First-principles data

crystal, system, theory, remark, result
interstitial O in the subsurface of Si-terminated tetragonal WSi2(112), "O areal density 1.2 nm⁻², energetically preferred site between 2.15 and 4.3 Å deep", BEEF-vdW on rescaled rev-vdW-DF2 geometries, the same calculation in rev-vdW-DF2 missed its lab check on pure metals, energy change on absorbing O from H2O(g) and releasing H2(g) (negative if energetically favourable) 2.93 eV; energy difference ΔE with respect to O at the surface adsorption site 3.87 eV
subsurface interstitial N under the Si-terminated MnP-type RhSi(011) surface, "axes b < a < c, 1.3 N atoms/nm², most stable site 2.15 to 4.3 Å deep", r²SCAN+rVV10 on rescaled rev-vdW-DF2 geometries, "the same calculation in rev-vdW-DF2 missed its lab check on pure metals; a whole plane shifted sideways, so it may depend on the slab's size", "energy change on absorbing one nitrogen atom from NH3 gas, leaving 3/2 H2 in the gas phase (negative if energy is released) 3.15 eV; energy difference ΔE with respect to N at the surface adsorption site 1.52 eV"
atomic silicon incorporated interstitially just below the (111)-oriented Ir surface, "Si areal density 1.7 nm⁻², energetically preferred site between 2.15 and 4.3 Å deep", rev-vdW-DF2, "this method missed its lab check on pure metals; metastable, as a structure with a displaced host atom lies over 1 eV lower", "absorption energy (Si taken from solid Si, negative if exothermic) 3.39 eV; energy difference ΔE with respect to Si at the surface adsorption site 4.76 eV"
subsurface interstitial B under the Mo(110) surface, "1.8 B atoms/nm², most stable site up to 2.15 Å deep", RPBE on rescaled rev-vdW-DF2 geometries, the same calculation in rev-vdW-DF2 missed its lab check on pure metals, "energy change on absorbing one boron atom from BH3 gas, leaving 3/2 H2 in the gas phase (negative if energy is released) -0.16 eV; energy difference ΔE with respect to B at the surface adsorption site 0.57 eV"
subsurface Si interstitial at the Al-terminated θ-CuAl2(001) surface, "Si areal density 1.4 nm⁻², energetically preferred site between 2.15 and 4.3 Å deep", rev-vdW-DF2, "this method missed its lab check on pure metals; a whole plane shifted sideways, so it may depend on the slab's size; metastable, as a structure with a displaced host atom lies lower", "absorption energy (Si taken from solid Si, negative if exothermic) 1.96 eV; energy difference ΔE with respect to Si at the surface adsorption site 1.92 eV"
interstitial H in the subsurface of Co/Si-terminated CoSi2(110), "H areal density 1.2 nm⁻², energetically preferred site between 2.15 and 4.3 Å deep", BEEF-vdW on rescaled rev-vdW-DF2 geometries, the same calculation in rev-vdW-DF2 missed its lab check on pure metals, dissociative absorption energy of gaseous H2 per H atom (negative for exothermic uptake) 0.95 eV; energy difference ΔE with respect to H at the surface adsorption site 1.05 eV
subsurface C interstitial at the Al-terminated RuAl(100) surface, "1.4 × 10¹⁴ C atoms/cm², most stable position down to a depth of 2.15 Å", r²SCAN+rVV10 on rescaled rev-vdW-DF2 geometries, the same calculation in rev-vdW-DF2 missed its lab check on pure metals, "E_abs (C reference: CH4(g) − 2 H2(g), exothermic if < 0) 3.37 eV; energy difference ΔE with respect to C at the surface adsorption site 0.68 eV"
subsurface interstitial C under the Ni/Si-terminated NiSi(111) surface, "axes b < a < c, 1.3 C atoms/nm², most stable site up to 2.15 Å deep", BEEF-vdW on rescaled rev-vdW-DF2 geometries, the same calculation in rev-vdW-DF2 missed its lab check on pure metals; a host atom moved far off its site, "E_abs (C reference: CH4(g) − 2 H2(g), exothermic if < 0) 2.99 eV; energy difference ΔE with respect to C at the surface adsorption site 1.06 eV"
subsurface interstitial F under the Si-terminated NiSi2(111) surface, "2.0 F atoms/nm², most stable site 2.58 to 5.16 Å deep", r²SCAN+rVV10 on rescaled rev-vdW-DF2 geometries, the same calculation in rev-vdW-DF2 missed its lab check on pure metals, "energy of absorption per F atom from HF gas, releasing ½ H2 gas (negative for exothermic uptake) 2.44 eV; energy difference ΔE with respect to F at the surface adsorption site 4.15 eV"
atomic chlorine incorporated interstitially just below the (111)-oriented Cu surface, "Cl areal density 2.0 nm⁻², energetically preferred site between 2.15 and 4.3 Å deep", rev-vdW-DF2, "this method missed its lab check on pure metals; a whole plane shifted sideways, so it may depend on the slab's size; metastable, as a structure with a displaced host atom lies lower", "energy of absorption per Cl atom from HCl gas, releasing ½ H2 gas (negative for exothermic uptake) 3.61 eV; energy difference ΔE with respect to Cl at the surface adsorption site 4.75 eV"
subsurface interstitial F under the Al(111) surface, "2.0 F atoms/nm², most stable site up to 2.15 Å deep", RPBE on rescaled rev-vdW-DF2 geometries, the same calculation in rev-vdW-DF2 missed its lab check on pure metals, "energy of absorption per F atom from HF gas, releasing ½ H2 gas (negative for exothermic uptake) 0.59 eV"
atomic carbon incorporated interstitially just below the (110)-oriented Ta surface, "1.6 × 10¹⁴ C atoms/cm², most stable position down to a depth of 2.15 Å", r²SCAN+rVV10 on rescaled rev-vdW-DF2 geometries, the same calculation in rev-vdW-DF2 missed its lab check on pure metals, "E_abs (C reference: CH4(g) − 2 H2(g), exothermic if < 0) 0.04 eV; energy difference ΔE with respect to C at the surface adsorption site 0.08 eV"
interstitial F in the subsurface of Al/Ir-terminated IrAl(110), "2.0 × 10¹⁴ F atoms/cm², most stable position down to a depth of 2.15 Å", BEEF-vdW on rescaled rev-vdW-DF2 geometries, "the same calculation in rev-vdW-DF2 missed its lab check on pure metals; a whole plane shifted sideways, so it may depend on the slab's size", "energy of absorption per F atom from HF gas, releasing ½ H2 gas (negative for exothermic uptake) 3.91 eV"
atomic carbon incorporated interstitially just below the (100)-oriented Pd surface, "1.6 × 10¹⁴ C atoms/cm², most stable position down to a depth of 2.15 Å", rev-vdW-DF2, this method missed its lab check on pure metals, "E_abs (C reference: CH4(g) − 2 H2(g), exothermic if < 0) 1.34 eV; energy difference ΔE with respect to C at the surface adsorption site 0.57 eV"
atomic hydrogen incorporated interstitially just below the (110)-oriented Rh surface, "H areal density 1.6 nm⁻², energetically preferred site between 2.15 and 4.3 Å deep", rev-vdW-DF2, this method missed its lab check on pure metals, dissociative absorption energy of gaseous H2 per H atom (negative for exothermic uptake) 0.36 eV; energy difference ΔE with respect to H at the surface adsorption site 0.77 eV
interstitial N in the subsurface of Al/Sc-terminated Al3Sc(111), "N areal density 1.1 nm⁻², energetically preferred site between 2.15 and 4.3 Å deep", RPBE on rescaled rev-vdW-DF2 geometries, the same calculation in rev-vdW-DF2 missed its lab check on pure metals, "energy change on absorbing one nitrogen atom from NH3 gas, leaving 3/2 H2 in the gas phase (negative if energy is released) 0.38 eV; energy difference ΔE with respect to N at the surface adsorption site 0.41 eV"
interstitial H in the subsurface of Si-terminated C54-TiSi2(111), "axes a < b < c, 1.5 H atoms/nm², most stable site 2.15 to 4.3 Å deep", BEEF-vdW on rescaled rev-vdW-DF2 geometries, the same calculation in rev-vdW-DF2 missed its lab check on pure metals; the clean surface is partly reconstructed, dissociative absorption energy of gaseous H2 per H atom (negative for exothermic uptake) 0.77 eV; energy difference ΔE with respect to H at the surface adsorption site 0.92 eV
interstitial H in the subsurface of Al/Rh-terminated RhAl(110), "H areal density 1.3 nm⁻², energetically preferred site between 2.15 and 4.3 Å deep", rev-vdW-DF2, this method missed its lab check on pure metals, dissociative absorption energy of gaseous H2 per H atom (negative for exothermic uptake) 1.10 eV; energy difference ΔE with respect to H at the surface adsorption site 1.56 eV
atomic oxygen incorporated interstitially just below the (10-10)-oriented Ru surface, "O areal density 1.4 nm⁻², energetically preferred site between 2.15 and 4.3 Å deep", RPBE on rescaled rev-vdW-DF2 geometries, the same calculation in rev-vdW-DF2 missed its lab check on pure metals, energy change on absorbing O from H2O(g) and releasing H2(g) (negative if energetically favourable) 4.00 eV; energy difference ΔE with respect to O at the surface adsorption site 4.07 eV
subsurface interstitial O under the ferromagnetic Ni(111) surface, "2.1 × 10¹⁴ O atoms/cm², most stable position down to a depth of 2.15 Å", RPBE on rescaled rev-vdW-DF2 geometries, the same calculation in rev-vdW-DF2 missed its lab check on pure metals, energy change on absorbing O from H2O(g) and releasing H2(g) (negative if energetically favourable) 2.73 eV; energy difference ΔE with respect to O at the surface adsorption site 2.46 eV
subsurface N interstitial at the Si-terminated TaSi2(10-12) surface, "N areal density 1.0 nm⁻², energetically preferred site between 2.15 and 4.3 Å deep", rev-vdW-DF2, this method missed its lab check on pure metals, "energy change on absorbing one nitrogen atom from NH3 gas, leaving 3/2 H2 in the gas phase (negative if energy is released) 2.04 eV; energy difference ΔE with respect to N at the surface adsorption site 2.61 eV"
interstitial O in the subsurface of Al/Ni-terminated NiAl(110), "1.4 × 10¹⁴ O atoms/cm², most stable position down to a depth of 2.15 Å", r²SCAN+rVV10 on rescaled rev-vdW-DF2 geometries, the same calculation in rev-vdW-DF2 missed its lab check on pure metals, energy change on absorbing O from H2O(g) and releasing H2(g) (negative if energetically favourable) 1.54 eV; energy difference ΔE with respect to O at the surface adsorption site 2.40 eV
atomic fluorine incorporated interstitially just below the (110)-oriented W surface, "1.8 × 10¹⁴ F atoms/cm², most stable position down to a depth of 2.15 Å", RPBE on rescaled rev-vdW-DF2 geometries, the same calculation in rev-vdW-DF2 missed its lab check on pure metals, "energy of absorption per F atom from HF gas, releasing ½ H2 gas (negative for exothermic uptake) 5.15 eV; energy difference ΔE with respect to F at the surface adsorption site 6.06 eV"
interstitial C in the subsurface of Co/Si-terminated CoSi(100), "1.3 × 10¹⁴ C atoms/cm², most stable position down to a depth of 2.15 Å", RPBE on rescaled rev-vdW-DF2 geometries, the same calculation in rev-vdW-DF2 missed its lab check on pure metals; the clean slab may be magnetic, "E_abs (C reference: CH4(g) − 2 H2(g), exothermic if < 0) 3.73 eV"